First-principles data

Calculations on C₄Cl₄S₃ [P1̄] with r²SCAN+D3(BJ) yield a unit-cell parameter a of 7.523 Å, a lattice constant b of 7.872 Å, a c-axis lattice parameter of 8.579 Å, a ρ of 2.083 g/cm^3, an average distance from each atom to its closest neighbor of 1.656 Å and a distance from chlorine to the closest atom in its first coordination shell of 1.690 Å.

With r2SCAN, we obtain for K₂FeRuO₆ [R3m] (uniaxial strain ∥ [0001]: -1%) a unit-cell parameter a of 5.226 Å, a c-axis lattice parameter of 17.07 Å, a ρ of 4.086 g/cm^3, an average distance from each atom to its closest neighbor of 2.066 Å, a distance from iron to the closest atom in its first coordination shell of 1.877 Å and a distance from Fe to its farthest first-shell neighbor of 1.880 Å.

Calculations on InAlS3 [R3c] (-1% biaxial strain in the (0001) plane) with PBEsol yield a unit-cell parameter a of 6.234 Å, a c-axis lattice parameter of 16.94 Å, a ρ of 4.158 g/cm^3, an average distance from each atom to its closest neighbor of 2.408 Å, a distance from aluminum to the closest atom in its first coordination shell of 2.381 Å and a distance from Al to its farthest first-shell neighbor of 2.467 Å.

With PBEsol, we obtain for Cr3Au5 [Cmmm] (at 4 GPa) (remark: not the ground state) a unit-cell parameter a of 7.122 Å, a lattice constant b of 8.401 Å, a c-axis lattice parameter of 4.250 Å, a ρ of 14.90 g/cm^3, an average distance from each atom to its closest neighbor of 2.714 Å and a distance from chromium to the closest atom in its first coordination shell of 2.649 Å.

With PBEsol, we obtain for Co₆AlGa [P4/mmm] (biaxially strained by -0.75% in the (110) plane) a unit-cell parameter a of 3.620 Å, a c-axis lattice parameter of 6.638 Å, a ρ of 8.599 g/cm^3, an average distance from each atom to its closest neighbor of 2.455 Å, a distance from gallium to the closest atom in its first coordination shell of 2.455 Å and a distance from Ga to its farthest first-shell neighbor of 2.580 Å.

With HSE06+D3, we obtain for C₈H₆Se₂ [P2₁/c] a unit-cell parameter a of 9.425 Å, a lattice constant b of 5.841 Å, a c-axis lattice parameter of 8.045 Å, a ρ of 2.129 g/cm^3, an average distance from each atom to its closest neighbor of 1.214 Å and a ∠(a, c) of the conventional cell of 113.6 deg.

With r2SCAN, we obtain for YCu₂Sn₂ [P4/nmm] (biaxially strained by -2% in the (001) plane) a unit-cell parameter a of 4.255 Å, a c-axis lattice parameter of 10.99 Å, a ρ of 7.569 g/cm^3, an average distance from each atom to its closest neighbor of 2.682 Å, a distance from tin to the closest atom in its first coordination shell of 2.484 Å and a distance from Sn to its farthest first-shell neighbor of 2.642 Å.

Calculations on TeSe [P1] with PBEsol yield a unit-cell parameter a of 4.112 Å, a lattice constant b of 4.146 Å, a c-axis lattice parameter of 11.09 Å, a ρ of 6.248 g/cm^3, an average distance from each atom to its closest neighbor of 2.615 Å and a shortest Te nearest-neighbor distance of 2.659 Å.

Calculations on Cd₂CrAlO₅ [Ima2] with PBE+U yield a unit-cell parameter a of 14.89 Å, a lattice constant b of 5.398 Å and a c-axis lattice parameter of 5.391 Å.

With r2SCAN, we obtain for CaLi [Pm-3m] a unit-cell parameter a of 4.004 Å, a ρ of 1.216 g/cm^3 and an average distance from each atom to its closest neighbor of 3.468 Å.

With r²SCAN+D3(BJ), we obtain for W₂MoS₂Se₄ [P3m1] a unit-cell parameter a of 3.253 Å, a c-axis lattice parameter of 19.83 Å, a ρ of 7.711 g/cm^3 and an average distance from each atom to its closest neighbor of 2.487 Å.

Calculations on Ti₄InN₂S [P6̄m2] (biaxially strained by +2.4% in the (112̄0) plane) with r2SCAN yield a unit-cell parameter a of 3.178 Å, a c-axis lattice parameter of 12.78 Å, a ρ of 5.550 g/cm^3, an average distance from each atom to its closest neighbor of 2.271 Å, a distance from titanium to the closest atom in its first coordination shell of 2.081 Å and a distance from Ti to its farthest first-shell neighbor of 2.175 Å.